crystal, symmetry, case, method, remark, result
β-Si3N4, -, "B_{Si} center, net spin moment: 1 μB for charge 0, 0 μB for charge -1", DD-r²SCAN, -, mass-weighted atomic displacement between the relaxed 0 and -1 charge states 1.30 amu^½ Å; maximum displacement of any atom between the q = 0 and q = -1 geometries 0.17 angstrom
amorphous oxide of In and Ga in the atomic ratio 2:1, -, "Ga atom (bonded to 4 O at 1.82 to 1.90 Å), quenched structure 2, no defects", HSE06 on r²SCAN geometries, such values missed their lab check; a learned potential made the glass, gallium-71 quadrupolar coupling C_Q 16.9 MHz
amorphous In-Ga-Zn oxide (In:Ga:Zn = 5:1:6), -, "O atom (neighbours Ga at 1.87 Å (which has 4 O), Zn at 2.06 Å (4 O), In at 2.16 Å (6 O), In at 2.26 Å (5 O)), defect-free, quenched sample 2, 1 eV broadening, energy scale calibrated to ZnO's measured peak", LAK with a full core hole on r²SCAN geometries, not checked against measurements; a learned potential made the glass, "σ_peak (O K-edge absorption, 1st of 2 peaks) 0.85 Mb; cross section at the 2nd of 2 maxima in the O K-edge NEXAFS 0.88 Mb"
amorphous InGaZnO_x (In/Ga/Zn molar ratio 1/2/1), -, O atom (of those within 4 Å) whose 1s level changes most at an O vacancy holding one H (charge +1), LAK ΔSCF on r²SCAN geometries, "not checked against measurements; a learned potential made the glass; without the cell's charged background, about 0.2 eV higher per unit of positive charge; some sites include a lasting rearrangement of the glass", "average O 1s binding energy shift of 12 sites with respect to the O average in the defect-free film 0.20 eV; lowest of 12 site-resolved oxygen 1s binding-energy shifts, with the oxygen mean in the defect-free film taken as zero -0.14 eV; highest O 1s core-level shift among 12 sites, relative to the mean O 1s binding energy of the defect-free film 0.94 eV"
α-quartz SiO2, "P3_221, no. 154", "C_{Si}–Hf_{Si} center, charge +1, C1 symmetry, local vibrational mode: the 2nd highest of 2", DFT (r2SCAN), -, proportion of the vibrational mode's kinetic energy localised on the carbon of the defect 0.69; normalized kinetic energy distribution (KED) weight in the mode for a neighboring O atom 1.28 Å away from the defect's C 0.15; normalized kinetic energy distribution (KED) weight in the mode for a neighboring O atom 1.30 Å away from the defect's C 0.10; polar angle θ of the displacement relative to c (defect C) 42 degrees
LaPdSb, P63/mmc, r2SCAN structure, LAK + Boltzmann transport with a constant mean free path, "the same calculation in r2SCAN missed its lab check; without dispersion, so weakly bound layers or chains may lie too far apart; so anisotropic that a polycrystal's value can lie far from the mean", nH(295 K) from the magnitude of the mean Hall coefficient 0.770 ×10²² cm⁻³; Hall mobility per nanometre of carrier mean free path (T = 295 K) 0.597 cm²/(V s)
the gas-phase dissociation AsMe2(NCO) → AsMe(NCO) + CH3, -, -, ωB97M-V//ωB97X-D3(BJ), not checked against measurements, BDE(0 K) 2.71 eV
"aqueous-phase rupture of the Ge–O linkage in Ge(OH)2F-OSiH3, a cluster mimicking the oxide on SiGe, by the HF2⁻ anion", -, "microsolvated by 3 extra waters, 1 mol/L etchant, associative route", r²SCAN-D4/SMD//B3LYP-D4, this method missed its lab check, "ΔG_TS4 relative to the sum of the isolated reactants (Ge-O scission, T = 25 °C) -7.4 kJ mol⁻¹; Gibbs free energy of the product complex relative to the separated reactants at 25 °C -26.8 kJ mol⁻¹"
reactant complex of the gas-phase oxidative addition MoCp(CO)(NO) + SiH2Cl2 → MoH(SiHCl2)Cp(CO)(NO), -, multiplicity = 1, PBE0-D3(BJ)//ωB97X-D3(BJ) (ωB97X-V for some structures), not checked against measurements, H − H(separated reactants) at 298 K -88.5 kJ mol⁻¹
Ru interstitial in a-Ta3N5, -, "charge: +2, configurational average over supercells", DFT (r2SCAN), a learned potential made the glass, Q_Bader(Ru) at the initial minimum of the migration path 0.96 e; net spin moment at the start of migration 0 μ_B; nearest-neighbor distance of Ru in the initial state of migration 1.99 angstrom; E_strain of the glass (initial state of migration) 1.44 eV
one iridium atom on an unsupported 1T-phase TiS2 monolayer with one sulfur vacancy on the upper side, -, "as adsorbed, bottom-side approach", r²SCAN+rVV10, -, net Bader charge of Ir -0.35 e; nearest-neighbor Ir–S distance 2.23 angstrom; nearest-neighbor Ir–Ti distance 2.59 angstrom
gaseous MnCl(CO)2⁻, -, "quartet, anion of: dicarbonylchloromanganese", ωB97M-V//ωB97X-D3(BJ), "the doublet is spin-contaminated, so the true gap may differ much; a ground state's spin is unsure; spin-contaminated", E_elec(S = 1/2) − E_elec(S = 3/2) 0.33 eV
a-In-Zn-O (In:Zn = 1:1) containing an H_i defect, -, "162-atom cell, configuration 7", hybrid DFT (HSE06), "a learned potential made the glass; the activation energy is too high, to judge by measurements", "percolation threshold energy for long-range hopping above the most stable site, charge state +1 1.18 eV"
interstitially dissolved carbon at the asymmetric 70° boundary between (10 -6 -4 1) and (8 -6 -2 -9) facing planes in hcp ruthenium, -, "site ranked 39 of 94 by stability with a machine-learned interatomic potential (1 = most stable), 0.99 solute atoms/nm²", PBEsol + Landauer transport, the same calculation in r2SCAN missed its lab check on pure metals' clean boundaries, solute-induced increase in specific grain boundary resistance 0.055 fΩ m²; resistance-area product 0.818 fΩ m²; mean probability of electron backscattering into the (10 -6 -4 1) grain for incidence from that grain 53.4 %; mean probability of electron backscattering into the (8 -6 -2 -9) grain for incidence from that grain 59.0 %; Landauer G/A 0.6876 ×10¹⁵ S/m²
monoanion [MoOF3(OH)(H2O)]⁻ in water solution, -, "distorted Oh, 2S+1 = 2", B3LYP-D4/C-PCM with no outer waters, -, minimum bond length r_min(Mo–F) 1.957 angstrom; longest Mo–F bond distance 1.975 angstrom; r(Mo-oxo) 1.684 angstrom; Mo–OH distance 1.955 angstrom; Mo–O(water) bond distance 2.465 angstrom
monoclinic HfO2, P21/c, "interstitial Au, net spin 1 μB at charge 0 and 0 μB at charge -1", DFT (r2SCAN), one charge is never the lowest (negative U); such values missed their lab check, structural relaxation energy of the q = 0 state from the atomic positions of the q = -1 state 1.50 eV; structural relaxation energy of the q = -1 state from the atomic positions of the q = 0 state 1.14 eV